| Formula | Theory | Remark | Result |
|---|---|---|---|
| crystalline MoC on amorphous HfO2 with 4.5 O/nm² between them | DFT-r2SCAN | a learned potential made the glass | work function of the parted electrode 5.570 eV |
| Sr on amorphous HfO2 | DFT-r2SCAN | a learned potential made the glass | work function of the parted electrode 2.540 eV |
| largely disordered Al3Ir on amorphous Al2O3 with 7 O/nm² between them | DFT-r2SCAN | a learned potential made the glass | work function of the parted electrode 4.419 eV |
| crystalline ZrC on amorphous HfSiO4 with 4.5 O/nm² between them | DFT-r2SCAN | a learned potential made the glass | work function of the parted electrode 4.463 eV |
| film of crystalline Re3Ru on a-HfO2 | DFT-r2SCAN | a learned potential made the glass | work function of the parted electrode 4.989 eV; unrelaxed work of separation 1.956 J/m² |
| film of crystalline TaN on a-HfSiO4 | DFT-r2SCAN | a learned potential made the glass | work function of the parted electrode 5.111 eV; unrelaxed work of separation 0.597 J/m² |
| film of Zn3Al on a-ZrO2 | DFT-r2SCAN | a learned potential made the glass | work function of the parted electrode 4.203 eV; unrelaxed work of separation 1.380 J/m² |
| film of crystalline Zr3AlN4 on a-Al2O3, interfacial oxygen 2 nm⁻² | DFT-r2SCAN | a learned potential made the glass | work function of the parted electrode 4.489 eV; unrelaxed work of separation 3.380 J/m² |
| film of largely disordered Y3Ru on a-HfO2, interfacial oxygen 7 nm⁻² | DFT-r2SCAN | a learned potential made the glass | work function of the parted electrode 3.324 eV |
| film of crystalline WZrN2 on a-ZrO2, interfacial oxygen 7 nm⁻² | DFT-r2SCAN | a learned potential made the glass | work function of the parted electrode 4.853 eV |
| crystalline Nb3Ti on amorphous Al2O3 with 4.5 O/nm² between them | DFT-r2SCAN | a learned potential made the glass | work function of the parted electrode 4.512 eV; unrelaxed work of separation 2.474 J/m² |
| film of Hf3Mo on a-Al2O3 | DFT-r2SCAN | a learned potential made the glass | work function of the parted electrode 3.429 eV; unrelaxed work of separation 3.593 J/m² |
| film of IrTa on a-ZrO2 | DFT-r2SCAN | a learned potential made the glass | work function of the parted electrode 4.227 eV; unrelaxed work of separation 3.565 J/m² |
| film of Lu on a-ZrO2 | DFT-r2SCAN | a learned potential made the glass | work function of the parted electrode 3.145 eV; unrelaxed work of separation 5.141 J/m² |
| film of Ba3Ti on a-Al2O3 | DFT-r2SCAN | a learned potential made the glass | work function of the parted electrode 2.289 eV |
| film of Bi3In on a-HfO2 | DFT-r2SCAN | a learned potential made the glass | work function of the parted electrode 3.940 eV; unrelaxed work of separation 0.416 J/m² |
| largely disordered HfTl on amorphous ZrO2 with 4.5 O/nm² between them | DFT-r2SCAN | a learned potential made the glass | work function of the parted electrode 4.308 eV |
| crystalline W3HfC4 on amorphous Al2O3 with 4.5 O/nm² between them | DFT-r2SCAN | a learned potential made the glass | work function of the parted electrode 5.060 eV |
| Cr on amorphous HfSiO4 | DFT-r2SCAN | a learned potential made the glass | work function of the parted electrode 3.985 eV; unrelaxed work of separation 1.827 J/m² |
| film of crystalline HfTaC2 on a-ZrO2, interfacial oxygen 7 nm⁻² | DFT-r2SCAN | a learned potential made the glass | work function of the parted electrode 5.226 eV |
| film of largely disordered PtY on a-ZrO2 | DFT-r2SCAN | a learned potential made the glass | work function of the parted electrode 2.987 eV; unrelaxed work of separation 3.907 J/m² |
| largely disordered LaTl on amorphous Al2O3 | DFT-r2SCAN | a learned potential made the glass | work function of the parted electrode 2.691 eV; unrelaxed work of separation 2.553 J/m² |
| film of Pd3Ni on a-HfO2 | DFT-r2SCAN | a learned potential made the glass | work function of the parted electrode 4.814 eV; unrelaxed work of separation 1.513 J/m² |
| film of NiPb on a-ZrO2 | DFT-r2SCAN | a learned potential made the glass | work function of the parted electrode 3.951 eV; unrelaxed work of separation 0.216 J/m² |
| film of Nb3La on a-HfO2 | DFT-r2SCAN | a learned potential made the glass | work function of the parted electrode 2.803 eV; unrelaxed work of separation 2.912 J/m² |
| film of crystalline Ta3ZrN4 on a-ZrO2, interfacial oxygen 4.5 nm⁻² | DFT-r2SCAN | a learned potential made the glass | work function of the parted electrode 6.082 eV |
| film of crystalline Ti3HfN4 on a-HfO2, interfacial oxygen 7 nm⁻² | DFT-r2SCAN | a learned potential made the glass | work function of the parted electrode 5.957 eV |
| film of AgIr on a-HfO2 | DFT-r2SCAN | a learned potential made the glass | work function of the parted electrode 4.117 eV; unrelaxed work of separation 0.714 J/m² |
| film of largely disordered IrTl on a-HfO2, interfacial oxygen 4.5 nm⁻² | DFT-r2SCAN | a learned potential made the glass | work function of the parted electrode 4.280 eV |
| film of largely disordered Pb3W on a-ZrO2, interfacial oxygen 7 nm⁻² | DFT-r2SCAN | a learned potential made the glass | work function of the parted electrode 4.414 eV |
| film of Sb3Ru on a-HfO2 | DFT-r2SCAN | a learned potential made the glass | work function of the parted electrode 4.522 eV; unrelaxed work of separation 0.188 J/m² |
| film of Ca3Cd on a-Al2O3 | DFT-r2SCAN | a learned potential made the glass | work function of the parted electrode 2.799 eV |